compound & symmetry & system & method & CBM effective mass [m_0] \\
\hline
hexagonal In2SeS & P-6m2 & -1.5% axial strain in the [11-20] direction & LDA & 0.08 \\
Pb2SnTiO6 & Pmm2 & +0.8% biaxial strain in the (001) plane & GGA-PBE & 0.79 \\